Computed values

Crystal, Symmetry, Functional, Result
NH4TlCl4, I41/a, r2SCAN+rVV10, K/G 3.05; longitudinal sound velocity 2.72 km/s; transverse elastic wave velocity v_t 1.30 km/s; Debye sound velocity v_D 1.46 km/s; T_Debye 165 K; lower limit of lattice thermal conductivity 0.42 W/(m·K)
C16H24Cl2N2O4, "P-1, #2", r2SCAN+rVV10, ∂E_g/∂p 10.2 meV/GPa; calculated bandgap volume deformation potential α_V -0.17 eV; calculated direct-gap volume deformation potential a_V -0.12 eV; hydrostatic bulk modulus 16.8 GPa